Zn substituting for In, with H added, near the a-HfO₂/a-In₂O₃ interface, 3.1 Å into the a-In₂O₃ from interface 1 by HSE (remark: one site in one model; the glass itself may hold the carrier; involves a charge at which the stack's own anions bond to each other; its depth differs with its charge; this method missed its lab check) → transition level above valence band of amorphous In2O3 (+2/0) 1.30 eV